Calculated properties

At the rev-vdW-DF2 level, the band of the Si-O stretch of O bonded to Hf and Si (mixed with the bend of OH bonded to Hf and Si; the higher in wavenumber of 2 such; one mode per cell) at the reacting site after the step O-H* + O-Hf(OH)3* → (O)2Hf(OH)2* + H2O (earlier: HfCl4 binds at O-H and loses Cl as HCl, then H2O replaces the grafted group's Cl with OH, releasing HCl (three times)) on amorphous SiO2 with a surface OH density of 4.1 nm⁻² (in-plane cell area of 1.5 nm²) (remark: not checked against measurements; one small patch, and a learned potential made the glass; the product may have lower forms) shows an out-of-plane IR intensity per cell of 120 km/mol.

According to DFT-PBEsol, the band of the O-H stretch of OH bonded to Hf and Si (2 modes per cell) at the reacting site after the step O-H* + HfCl4 → O-HfCl3* + HCl on Si(111), with one OH on each top Si atom (1.2 nm² cell) (remark: not checked against measurements; an idealized termination; the product may have lower forms; rough, from few k-points) has an IR intensity per cell summed over both in-plane directions of 110 km/mol.

According to DFT-PBEsol, the band of the scissor of CH2 bonded to Al and C (2 modes per cell) at the reacting site after the step O-H* + AlEt3 → O-AlEt2* + C2H6 on hydroxylated (-111)-oriented monoclinic HfO2 surface with 2.3 × 10¹⁴ terminal and 2.3 × 10¹⁴ bridging OH per cm² (in-plane cell area of 1.3 nm²) (remark: not checked against measurements; the product may have lower forms) has an out-of-plane IR intensity per cell of 6.0 km/mol.

At the rev-vdW-DF2 level, the band of the rock of NH2 bonded to Si (3 modes per cell) at the reacting site before the step N-H* + Mo(NtBu)2(NMe2)2 → N-Mo(NtBu)2(NMe2)* + HNMe2 on β-Si3N4(0001) surface terminated with 6.0 NH2 and 6.0 NH per nm² (in-plane cell area of 1.5 nm²) (remark: not checked against measurements) shows an out-of-plane IR intensity per cell of 3.6 km/mol.